| Formula | Space group | Method | Result |
|---|---|---|---|
| HfZr3C2S2 | P3m1 | r²SCAN | principal EFG component Vzz at the Hf site 3.53 ×10²¹ V/m²; ηQ(Hf) 0.00; modulus of the hafnium nuclear quadrupole coupling e²Qq/h 288 MHz; highest ν_NQR(Hf) 61.6 MHz |
| Sc6GeSb2Se3 | C2/m | r²SCAN | principal EFG component Vzz at the Ge site -0.86 ×10²¹ V/m²; ηQ(Ge) 0.67; modulus of the germanium nuclear quadrupole coupling e²Qq/h 4.09 MHz; highest ν_NQR(Ge) 0.657 MHz; principal EFG component Vzz at the Sb site -0.72 ×10²¹ V/m²; ηQ(Sb) 0.03 |
| Lu2TiO5 | Cmcm | r²SCAN | principal EFG component Vzz at the Lu site 15.7 ×10²¹ V/m²; ηQ(Lu) 0.09; modulus of the lutetium nuclear quadrupole coupling e²Qq/h 1325 MHz; highest ν_NQR(Lu) 284 MHz; principal EFG component Vzz at the Ti site 5.84 ×10²¹ V/m²; ηQ(Ti) 0.40 |
| Ba2Mg6PdZn | Fm-3m | r²SCAN | principal EFG component Vzz at the Zn site 0.00 ×10²¹ V/m² |
| LiCuP2O6 | C2/c | r²SCAN | principal EFG component Vzz at the Li site -0.157 ×10²¹ V/m²; ηQ(Li) 0.47; modulus of the lithium nuclear quadrupole coupling e²Qq/h 0.152 MHz; highest ν_NQR(Li) 0.079 MHz; principal EFG component Vzz at the Cu site -8.56 ×10²¹ V/m²; ηQ(Cu) 0.76 |
| Pt5CdP | P4/mmm | r²SCAN | principal EFG component Vzz at the Cd site 1.53 ×10²¹ V/m²; ηQ(Cd) 0.00; principal EFG component Vzz at the P site 1.24 ×10²¹ V/m²; ηQ(P) 0.00 |
| MnGe2 | I4/mcm | r²SCAN | principal EFG component Vzz at the Mn site -5.02 ×10²¹ V/m²; ηQ(Mn) 0.18; modulus of the manganese nuclear quadrupole coupling e²Qq/h 40.1 MHz; highest ν_NQR(Mn) 11.9 MHz; principal EFG component Vzz at the Ge site -12.2 ×10²¹ V/m²; ηQ(Ge) 0.05 |
| Zr2Be2Zn | Cmmm | r²SCAN | principal EFG component Vzz at the Zr site -6.62 ×10²¹ V/m²; ηQ(Zr) 0.15; modulus of the zirconium nuclear quadrupole coupling e²Qq/h 28.2 MHz; highest ν_NQR(Zr) 8.42 MHz; principal EFG component Vzz at the Be site 0.32 ×10²¹ V/m²; ηQ(Be) 0.77 |
| Sr2ZnAl2 | C2/m | r²SCAN | principal EFG component Vzz at the Zn site 2.03 ×10²¹ V/m²; ηQ(Zn) 0.54; modulus of the zinc nuclear quadrupole coupling e²Qq/h 5.98 MHz; highest ν_NQR(Zn) 1.71 MHz |
| CuTa2S6 | C2/m | r2SCAN+rVV10 | principal EFG component Vzz at the Cu site 0.87 ×10²¹ V/m²; ηQ(Cu) 0.78; modulus of the copper nuclear quadrupole coupling e²Qq/h 4.62 MHz; highest ν_NQR(Cu) 2.53 MHz; principal EFG component Vzz at the Ta site -16.1 ×10²¹ V/m²; ηQ(Ta) 0.51 |
| Rb2Cu2VTe4 | C222 | r2SCAN+rVV10 | principal EFG component Vzz at the Rb site -1.67 ×10²¹ V/m²; ηQ(Rb) 0.21; modulus of the rubidium nuclear quadrupole coupling e²Qq/h 5.41 MHz; highest ν_NQR(Rb) 2.72 MHz; principal EFG component Vzz at the V site 1.55 ×10²¹ V/m²; ηQ(V) 0.30 |
| K6InTe4Cl | P63mc | r2SCAN+rVV10 | principal EFG component Vzz at the In site 0.47 ×10²¹ V/m²; ηQ(In) 0.00; modulus of the indium nuclear quadrupole coupling e²Qq/h 8.86 MHz; highest ν_NQR(In) 1.48 MHz; principal EFG component Vzz at the Cl site -0.008 ×10²¹ V/m²; ηQ(Cl) 0.00 |